Relaxed structures from a DFT study of interstitial O at the threading edge (a-type) dislocation in AlN (P63mc)

They can include metastable forms and reference structures, such as a clean host or a free molecule. Learned potentials proposed many of the starting structures, and made any amorphous part.

The defect in the perfect supercell (Al336N336O, charge +2, net moment 2 μB), relaxed in r2SCAN:
673
Lattice="17.088 -18.8346 0 20.1949 18.8346 0 0 0 9.9566" pbc="T T T"
Al 17.102 -17.098 0.038
Al 18.679 -14.343 0.019
Al 31.062 -3.617 0.001
Al 1.564 -0.927 0.001
Al 29.5 -0.908 0.002
Al 32.61 -0.93 0.035
Al 35.733 -0.924 0.009
Al 34.168 1.735 0.042
Al 31.048 1.781 0.008
Al 32.582 4.491 0.023
Al 17.082 15.216 0.003
N 17.084 -17.074 1.918
N 21.747 -14.356 1.889
N 15.53 -14.349 1.912
N 18.654 -14.348 1.903
N 10.871 -11.664 1.885
N 20.193 -11.661 1.883
N 23.299 -11.664 1.882
N 13.958 -11.644 1.854
N 17.105 -11.643 1.853
N 9.317 -8.973 1.88
N 12.418 -8.962 1.875
N 15.532 -8.963 1.871
N 18.646 -8.961 1.874
N 21.748 -8.97 1.879
N 24.853 -8.973 1.881
N 7.763 -6.284 1.881
N 10.867 -6.277 1.877
N 13.977 -6.275 1.875
N 17.087 -6.275 1.874
N 20.198 -6.275 1.876
N 23.302 -6.281 1.88
N 26.408 -6.284 1.883
N 29.513 -6.287 1.887
N 6.21 -3.595 1.884
N 9.315 -3.59 1.879
N 12.423 -3.587 1.877
N 15.532 -3.587 1.876
N 18.641 -3.587 1.876
N 21.75 -3.588 1.879
N 24.856 -3.592 1.883
N 27.961 -3.595 1.889
N 31.065 -3.597 1.897
N 1.551 -0.915 1.899
N 4.656 -0.905 1.889
N 7.762 -0.901 1.883
N 10.87 -0.899 1.879
N 13.978 -0.899 1.877
N 17.087 -0.898 1.877
N 20.195 -0.899 1.878
N 23.303 -0.9 1.882
N 26.409 -0.903 1.888
N 29.517 -0.909 1.899
N 32.617 -0.916 1.926
N 35.721 -0.917 1.908
N 3.102 1.787 1.896
N 6.21 1.788 1.887
N 9.316 1.79 1.881
N 12.424 1.79 1.879
N 15.532 1.79 1.878
N 18.64 1.79 1.879
N 21.748 1.789 1.881
N 24.855 1.788 1.885
N 27.961 1.786 1.893
N 31.07 1.783 1.905
N 34.167 1.758 1.923
N 7.764 4.48 1.883
N 10.871 4.479 1.88
N 13.978 4.479 1.879
N 17.086 4.479 1.879
N 20.193 4.479 1.88
N 23.3 4.478 1.882
N 26.407 4.477 1.886
N 29.512 4.475 1.893
N 32.603 4.483 1.907
N 9.317 7.17 1.881
N 12.424 7.168 1.881
N 15.532 7.168 1.881
N 18.639 7.167 1.881
N 21.747 7.167 1.882
N 24.854 7.167 1.883
N 27.961 7.167 1.884
N 10.871 9.859 1.882
N 13.978 9.857 1.884
N 17.085 9.856 1.885
N 20.192 9.856 1.884
N 23.299 9.856 1.883
N 26.406 9.858 1.882
N 15.531 12.546 1.89
N 18.637 12.546 1.889
N 21.745 12.545 1.887
N 24.852 12.546 1.884
N 17.084 15.237 1.9
N 20.191 15.233 1.894
N 23.299 15.233 1.889
Al 13.951 -15.267 2.449
Al 17.118 -15.27 2.448
Al 15.533 -12.492 2.395
Al 20.21 -15.255 2.491
Al 21.752 -12.558 2.474
Al 12.418 -12.546 2.479
Al 18.648 -12.548 2.477
Al 10.867 -9.861 2.469
Al 20.198 -9.86 2.468
Al 23.302 -9.868 2.47
Al 26.406 -9.874 2.471
Al 13.972 -9.841 2.459
Al 17.093 -9.841 2.458
Al 9.317 -7.175 2.469
Al 12.421 -7.162 2.465
Al 15.532 -7.16 2.463
Al 18.644 -7.162 2.464
Al 21.748 -7.174 2.468
Al 24.852 -7.181 2.471
Al 27.956 -7.188 2.474
Al 4.664 -4.498 2.475
Al 7.767 -4.489 2.471
Al 10.87 -4.481 2.467
Al 13.978 -4.477 2.465
Al 17.086 -4.477 2.465
Al 20.194 -4.48 2.467
Al 23.298 -4.488 2.47
Al 26.4 -4.495 2.474
Al 29.503 -4.503 2.48
Al 3.116 -1.813 2.481
Al 6.217 -1.803 2.474
Al 9.32 -1.796 2.47
Al 12.425 -1.792 2.467
Al 15.532 -1.791 2.466
Al 18.639 -1.792 2.467
Al 21.744 -1.795 2.469
Al 24.847 -1.8 2.473
Al 27.948 -1.807 2.48
Al 31.049 -1.819 2.493
Al 34.179 -1.821 2.496
Al 1.57 0.872 2.495
Al 4.667 0.886 2.479
Al 7.769 0.891 2.473
Al 10.873 0.894 2.469
Al 13.979 0.895 2.467
Al 17.085 0.895 2.467
Al 20.191 0.894 2.469
Al 23.295 0.893 2.472
Al 26.397 0.89 2.478
Al 29.5 0.887 2.485
Al 32.605 0.88 2.503
Al 35.732 0.869 2.51
Al 6.22 3.581 2.475
Al 9.321 3.582 2.471
Al 12.426 3.582 2.469
Al 15.532 3.582 2.469
Al 18.638 3.582 2.469
Al 21.743 3.582 2.471
Al 24.847 3.582 2.474
Al 27.949 3.582 2.479
Al 31.05 3.584 2.495
Al 7.768 6.273 2.472
Al 10.872 6.271 2.47
Al 13.978 6.269 2.47
Al 17.085 6.269 2.47
Al 20.192 6.27 2.471
Al 23.297 6.271 2.472
Al 26.402 6.273 2.474
Al 29.507 6.277 2.476
Al 12.423 8.957 2.472
Al 15.531 8.955 2.473
Al 18.639 8.956 2.473
Al 21.746 8.958 2.473
Al 24.852 8.961 2.472
Al 27.957 8.966 2.471
Al 13.975 11.642 2.477
Al 17.086 11.641 2.477
Al 20.195 11.643 2.476
Al 23.302 11.647 2.474
Al 26.408 11.652 2.471
Al 15.529 14.327 2.483
Al 18.644 14.328 2.483
Al 21.752 14.331 2.479
Al 20.202 17.016 2.488
N 15.531 -12.458 4.263
N 13.977 -15.264 4.362
N 17.086 -15.261 4.358
N 20.187 -15.254 4.391
N 12.434 -12.563 4.384
N 18.63 -12.56 4.381
N 21.742 -12.561 4.373
N 10.872 -9.87 4.37
N 20.193 -9.867 4.368
N 23.299 -9.87 4.37
N 26.405 -9.872 4.37
N 13.972 -9.84 4.357
N 17.092 -9.838 4.357
N 9.318 -7.179 4.368
N 12.421 -7.164 4.363
N 15.532 -7.161 4.362
N 18.643 -7.163 4.362
N 21.747 -7.177 4.368
N 24.853 -7.18 4.37
N 27.958 -7.183 4.373
N 4.66 -4.496 4.374
N 7.765 -4.49 4.37
N 10.869 -4.482 4.366
N 13.978 -4.478 4.364
N 17.087 -4.478 4.364
N 20.195 -4.48 4.366
N 23.301 -4.488 4.37
N 26.407 -4.491 4.374
N 29.512 -4.494 4.38
N 3.108 -1.808 4.379
N 6.212 -1.802 4.374
N 9.317 -1.796 4.369
N 12.424 -1.793 4.366
N 15.532 -1.792 4.365
N 18.64 -1.792 4.366
N 21.748 -1.795 4.369
N 24.854 -1.799 4.373
N 27.961 -1.802 4.381
N 31.065 -1.807 4.407
N 34.168 -1.806 4.412
N 1.555 0.881 4.39
N 4.658 0.888 4.379
N 7.764 0.892 4.372
N 10.87 0.894 4.369
N 13.978 0.896 4.367
N 17.086 0.896 4.367
N 20.194 0.895 4.368
N 23.301 0.893 4.371
N 26.406 0.89 4.377
N 29.511 0.886 4.386
N 32.614 0.876 4.415
N 35.725 0.881 4.409
N 6.209 3.582 4.375
N 9.317 3.583 4.37
N 12.424 3.584 4.368
N 15.532 3.584 4.368
N 18.64 3.583 4.368
N 21.747 3.583 4.37
N 24.854 3.581 4.373
N 27.962 3.579 4.379
N 31.072 3.576 4.397
N 7.762 6.273 4.371
N 10.87 6.273 4.37
N 13.977 6.273 4.37
N 17.085 6.272 4.37
N 20.193 6.272 4.37
N 23.301 6.271 4.371
N 26.409 6.271 4.373
N 29.518 6.27 4.376
N 12.423 8.962 4.371
N 15.531 8.961 4.372
N 18.639 8.961 4.372
N 21.747 8.961 4.372
N 24.854 8.961 4.372
N 27.961 8.961 4.371
N 17.084 11.649 4.377
N 20.192 11.65 4.375
N 23.3 11.65 4.373
N 13.977 11.65 4.376
N 26.408 11.651 4.371
N 15.53 14.338 4.383
N 18.636 14.339 4.384
N 21.745 14.339 4.379
N 20.19 17.027 4.389
Al 15.536 -14.273 4.613
Al 13.972 -11.619 4.934
Al 17.095 -11.619 4.933
Al 15.533 -8.944 4.946
Al 18.652 -8.947 4.95
Al 32.613 -0.921 4.895
Al 17.098 -17.058 4.972
Al 18.638 -14.353 4.967
Al 21.755 -14.352 4.964
Al 10.867 -11.656 4.963
Al 20.199 -11.656 4.961
Al 23.303 -11.662 4.96
Al 9.313 -8.969 4.959
Al 21.751 -8.967 4.957
Al 24.854 -8.974 4.96
Al 12.413 -8.947 4.95
Al 7.764 -6.282 4.959
Al 10.866 -6.27 4.956
Al 13.976 -6.265 4.952
Al 17.089 -6.265 4.952
Al 20.199 -6.269 4.955
Al 23.301 -6.281 4.959
Al 26.404 -6.288 4.962
Al 29.509 -6.297 4.964
Al 6.214 -3.596 4.962
Al 9.317 -3.587 4.958
Al 12.423 -3.583 4.955
Al 15.532 -3.581 4.954
Al 18.641 -3.582 4.955
Al 21.747 -3.586 4.958
Al 24.85 -3.593 4.962
Al 27.953 -3.601 4.966
Al 31.061 -3.62 4.968
Al 1.563 -0.921 4.97
Al 4.665 -0.909 4.966
Al 7.768 -0.902 4.961
Al 10.872 -0.898 4.958
Al 13.978 -0.896 4.956
Al 17.086 -0.896 4.956
Al 20.192 -0.897 4.957
Al 23.296 -0.9 4.96
Al 26.397 -0.903 4.965
Al 29.495 -0.905 4.969
Al 35.739 -0.919 4.981
Al 3.115 1.782 4.973
Al 6.218 1.788 4.964
Al 9.321 1.79 4.96
Al 12.426 1.79 4.957
Al 15.532 1.791 4.957
Al 18.638 1.79 4.957
Al 21.743 1.79 4.959
Al 24.846 1.79 4.963
Al 27.946 1.789 4.968
Al 31.047 1.786 4.975
Al 34.177 1.78 4.975
Al 7.769 4.48 4.961
Al 10.873 4.478 4.959
Al 13.979 4.478 4.958
Al 17.085 4.477 4.958
Al 20.191 4.478 4.959
Al 23.296 4.479 4.961
Al 26.399 4.481 4.964
Al 29.503 4.484 4.967
Al 32.625 4.482 4.97
Al 9.319 7.168 4.96
Al 12.425 7.165 4.96
Al 15.531 7.164 4.96
Al 18.639 7.164 4.96
Al 21.745 7.166 4.961
Al 24.85 7.169 4.961
Al 27.956 7.172 4.962
Al 13.977 9.85 4.962
Al 17.085 9.849 4.963
Al 10.87 9.854 4.961
Al 20.193 9.851 4.963
Al 23.299 9.855 4.962
Al 26.405 9.859 4.96
Al 15.53 12.531 4.967
Al 18.64 12.534 4.966
Al 21.749 12.539 4.965
Al 24.855 12.544 4.962
Al 17.084 15.212 4.971
Al 20.198 15.223 4.972
Al 23.306 15.228 4.966
N 15.53 -13.862 6.48
N 13.941 -11.588 6.847
N 17.122 -11.586 6.846
N 18.662 -8.941 6.849
N 17.123 -17.137 6.88
N 18.629 -14.373 6.881
N 21.753 -14.352 6.863
N 10.873 -11.671 6.863
N 20.192 -11.666 6.861
N 23.3 -11.663 6.86
N 9.315 -8.974 6.858
N 15.532 -8.95 6.85
N 21.75 -8.97 6.857
N 24.855 -8.973 6.859
N 12.402 -8.943 6.85
N 7.762 -6.284 6.859
N 10.862 -6.271 6.855
N 13.974 -6.271 6.853
N 17.09 -6.27 6.853
N 20.203 -6.269 6.854
N 23.304 -6.28 6.858
N 26.409 -6.283 6.862
N 29.515 -6.288 6.864
N 6.21 -3.596 6.862
N 9.314 -3.588 6.858
N 12.422 -3.586 6.855
N 15.532 -3.585 6.854
N 18.643 -3.585 6.855
N 21.752 -3.586 6.857
N 24.857 -3.591 6.861
N 27.965 -3.594 6.867
N 31.074 -3.599 6.87
N 1.559 -0.944 6.87
N 4.657 -0.908 6.867
N 7.762 -0.901 6.861
N 10.87 -0.899 6.857
N 13.978 -0.898 6.855
N 17.087 -0.898 6.855
N 20.195 -0.898 6.857
N 23.304 -0.899 6.86
N 26.411 -0.902 6.865
N 29.527 -0.904 6.873
O 32.604 -0.939 6.869
N 35.712 -0.927 6.882
N 34.124 1.678 6.885
N 3.107 1.78 6.877
N 6.212 1.789 6.864
N 9.317 1.79 6.859
N 12.424 1.79 6.857
N 15.532 1.79 6.856
N 18.64 1.79 6.857
N 21.747 1.79 6.859
N 24.854 1.789 6.863
N 27.959 1.786 6.869
N 31.063 1.76 6.881
N 7.766 4.48 6.861
N 10.871 4.479 6.858
N 13.978 4.479 6.858
N 17.086 4.479 6.858
N 20.193 4.479 6.859
N 23.3 4.479 6.86
N 26.405 4.478 6.863
N 29.508 4.474 6.867
N 32.63 4.453 6.884
N 9.318 7.17 6.859
N 12.424 7.168 6.859
N 15.532 7.167 6.859
N 18.639 7.167 6.86
N 21.746 7.167 6.86
N 24.854 7.167 6.861
N 27.961 7.167 6.862
N 10.872 9.859 6.861
N 13.978 9.855 6.862
N 17.085 9.854 6.863
N 20.191 9.856 6.862
N 23.299 9.856 6.861
N 26.406 9.856 6.86
N 15.531 12.543 6.867
N 18.634 12.544 6.867
N 21.744 12.543 6.865
N 24.853 12.543 6.862
N 17.071 15.235 6.873
N 20.186 15.227 6.872
N 23.301 15.225 6.865
N 15.53 -14.901 7.216
Al 10.864 -9.861 7.446
Al 20.201 -9.86 7.445
Al 23.304 -9.868 7.448
Al 26.406 -9.873 7.449
Al 13.951 -9.792 7.441
Al 17.114 -9.792 7.44
Al 9.316 -7.175 7.447
Al 21.75 -7.173 7.446
Al 24.853 -7.181 7.449
Al 12.414 -7.15 7.445
Al 15.532 -7.148 7.442
Al 18.651 -7.149 7.444
Al 7.767 -4.49 7.449
Al 10.868 -4.477 7.446
Al 13.977 -4.473 7.444
Al 17.087 -4.473 7.444
Al 20.196 -4.476 7.446
Al 23.299 -4.487 7.448
Al 9.32 -1.795 7.448
Al 12.425 -1.791 7.446
Al 15.532 -1.79 7.445
Al 18.639 -1.791 7.445
Al 21.745 -1.794 7.448
Al 10.874 0.894 7.448
Al 13.979 0.896 7.446
Al 17.085 0.896 7.446
Al 20.191 0.895 7.447
Al 9.322 3.582 7.449
Al 12.426 3.582 7.447
Al 15.532 3.582 7.447
Al 18.638 3.582 7.447
Al 21.743 3.582 7.449
Al 7.768 6.274 7.45
Al 10.872 6.271 7.449
Al 13.978 6.269 7.449
Al 17.085 6.269 7.449
Al 20.191 6.269 7.449
Al 27.956 8.965 7.45
Al 26.408 11.65 7.45
Al 20.231 -15.257 7.458
Al 12.422 -12.551 7.453
Al 18.644 -12.551 7.451
Al 21.754 -12.556 7.453
Al 15.533 -12.257 7.484
Al 27.956 -7.189 7.452
Al 4.665 -4.502 7.453
Al 26.401 -4.495 7.453
Al 29.501 -4.51 7.459
Al 30.994 -1.859 7.485
Al 34.225 -1.859 7.489
Al 3.124 -1.828 7.46
Al 6.219 -1.804 7.453
Al 24.847 -1.8 7.452
Al 27.943 -1.808 7.46
Al 1.6 0.822 7.468
Al 4.675 0.882 7.459
Al 7.771 0.891 7.451
Al 23.294 0.893 7.45
Al 26.394 0.891 7.457
Al 29.485 0.887 7.473
Al 32.572 0.866 7.49
Al 35.738 0.853 7.481
Al 6.224 3.582 7.453
Al 24.846 3.583 7.452
Al 27.944 3.583 7.458
Al 31.03 3.58 7.463
Al 23.297 6.271 7.45
Al 26.402 6.274 7.452
Al 29.506 6.277 7.455
Al 12.423 8.957 7.45
Al 15.531 8.954 7.451
Al 18.639 8.955 7.451
Al 21.746 8.958 7.451
Al 24.852 8.961 7.45
Al 13.975 11.639 7.455
Al 17.085 11.637 7.456
Al 20.194 11.642 7.454
Al 23.302 11.646 7.452
Al 15.527 14.315 7.469
Al 18.644 14.32 7.462
Al 21.752 14.328 7.457
Al 20.207 17.006 7.467
Al 17.301 -15.444 7.596
Al 33.968 3.392 7.598
N 12.422 -12.571 9.348
N 15.53 -12.567 9.33
N 18.641 -12.567 9.346
N 10.873 -9.871 9.346
N 13.977 -9.858 9.337
N 17.087 -9.857 9.336
N 20.192 -9.868 9.345
N 23.299 -9.87 9.348
N 26.405 -9.871 9.349
N 9.319 -7.18 9.346
N 12.423 -7.17 9.343
N 15.532 -7.168 9.341
N 18.641 -7.169 9.343
N 21.747 -7.177 9.345
N 24.853 -7.18 9.349
N 7.765 -4.491 9.348
N 10.87 -4.484 9.345
N 13.978 -4.481 9.343
N 17.087 -4.48 9.343
N 20.195 -4.482 9.345
N 23.301 -4.488 9.348
N 9.317 -1.797 9.348
N 12.424 -1.794 9.345
N 15.532 -1.793 9.344
N 18.64 -1.793 9.345
N 21.748 -1.795 9.347
N 10.871 0.894 9.347
N 13.978 0.895 9.345
N 17.086 0.895 9.345
N 20.194 0.894 9.347
N 23.3 0.892 9.35
N 9.318 3.583 9.349
N 12.424 3.584 9.347
N 15.532 3.584 9.346
N 18.64 3.583 9.347
N 21.747 3.582 9.348
N 7.763 6.273 9.349
N 10.87 6.273 9.348
N 13.978 6.273 9.348
N 17.085 6.272 9.348
N 20.193 6.272 9.349
N 23.301 6.271 9.35
N 12.424 8.962 9.35
N 24.854 8.961 9.35
N 27.962 8.96 9.349
N 26.408 11.65 9.349
N 13.936 -15.296 9.445
N 17.123 -15.289 9.442
N 20.199 -15.258 9.357
N 21.745 -12.563 9.352
N 27.959 -7.182 9.351
N 4.66 -4.496 9.352
N 26.408 -4.49 9.352
N 29.514 -4.492 9.356
N 3.108 -1.811 9.359
N 6.212 -1.802 9.352
N 24.855 -1.799 9.351
N 27.964 -1.802 9.357
N 31.074 -1.804 9.354
N 34.155 -1.802 9.358
N 1.559 0.871 9.367
N 4.66 0.886 9.358
N 7.765 0.891 9.351
N 26.406 0.889 9.355
N 29.509 0.884 9.367
N 32.608 0.851 9.364
N 35.725 0.877 9.377
N 6.213 3.581 9.352
N 24.853 3.581 9.351
N 27.958 3.577 9.357
N 31.061 3.568 9.36
N 26.408 6.27 9.351
N 29.515 6.267 9.355
N 15.531 8.961 9.351
N 18.639 8.961 9.351
N 21.746 8.961 9.35
N 17.084 11.65 9.355
N 23.3 11.65 9.352
N 13.977 11.65 9.354
N 20.191 11.651 9.354
N 15.529 14.338 9.364
N 18.633 14.341 9.36
N 21.745 14.338 9.357
N 20.188 17.026 9.365
Al 15.534 -14.371 9.941
Al 21.761 -14.354 9.946
Al 10.862 -11.656 9.941
Al 20.203 -11.655 9.939
Al 23.305 -11.662 9.94
Al 13.954 -11.643 9.929
Al 17.112 -11.643 9.928
Al 9.314 -8.969 9.937
Al 12.416 -8.956 9.935
Al 15.532 -8.952 9.93
Al 18.649 -8.955 9.934
Al 21.75 -8.967 9.936
Al 24.854 -8.974 9.938
Al 7.764 -6.283 9.938
Al 10.867 -6.273 9.935
Al 13.977 -6.268 9.932
Al 17.088 -6.268 9.932
Al 20.197 -6.272 9.935
Al 23.3 -6.281 9.937
Al 26.404 -6.288 9.94
Al 29.51 -6.296 9.945
Al 6.215 -3.597 9.941
Al 9.318 -3.589 9.937
Al 12.424 -3.584 9.934
Al 15.532 -3.582 9.933
Al 18.64 -3.583 9.934
Al 21.747 -3.587 9.936
Al 24.85 -3.594 9.94
Al 27.953 -3.601 9.947
Al 4.666 -0.91 9.946
Al 7.768 -0.902 9.94
Al 10.873 -0.898 9.936
Al 13.979 -0.897 9.934
Al 17.086 -0.896 9.934
Al 20.192 -0.898 9.936
Al 23.297 -0.9 9.939
Al 26.399 -0.904 9.945
Al 6.219 1.787 9.944
Al 9.322 1.789 9.938
Al 12.426 1.79 9.936
Al 15.532 1.79 9.935
Al 18.638 1.79 9.936
Al 21.743 1.79 9.938
Al 24.846 1.789 9.942
Al 7.771 4.48 9.94
Al 10.874 4.478 9.937
Al 13.979 4.478 9.937
Al 17.085 4.477 9.937
Al 20.191 4.478 9.937
Al 23.295 4.479 9.939
Al 26.397 4.48 9.943
Al 9.32 7.169 9.938
Al 12.425 7.165 9.938
Al 15.531 7.164 9.938
Al 18.638 7.164 9.939
Al 21.744 7.166 9.939
Al 24.85 7.169 9.94
Al 27.954 7.172 9.942
Al 13.977 9.85 9.941
Al 17.085 9.849 9.942
Al 10.871 9.855 9.94
Al 20.192 9.852 9.941
Al 23.299 9.855 9.94
Al 26.405 9.859 9.939
Al 15.53 12.531 9.949
Al 18.639 12.535 9.947
Al 21.748 12.539 9.944
Al 24.855 12.544 9.941
Al 23.306 15.227 9.947
Al 3.118 1.781 9.954
Al 27.945 1.788 9.951
Al 29.497 4.48 9.95
Al 20.197 15.223 9.952
